Computed values

Calculations on the initial uptake of RuO4 after the inhibitor CF3COOH (100 Pa; a layer with a one-molecule gap in each cell wherever it stays) on adsorbate-free TiN(100) paired with non-crystalline SiO<sub>2</sub> bearing 4.1 OH per square nanometre (10 Pa precursor partial pressure) with transition-state theory on optB88-vdW//r2SCAN+rVV10 (no better than guessing on published processes) (remark: r2SCAN+rVV10 missed its lab check on sticking probabilities; first steps on ideal surfaces, not a film's selectivity; one patch of a glass that a learned potential made; the limits are for a further step that takes 1 s or no time; the slab has a lower form; this approach missed its lab check on selectivity; uptake on TiN(100) is rough) yield a lower-bound log₁₀ uptake-rate ratio, TiN(100)/SiO<sub>2</sub>, at 150 °C of 10.1 and an upper limit of the base-10 logarithm of the uptake rate on TiN(100) relative to SiO<sub>2</sub> at 150 °C of 22.2.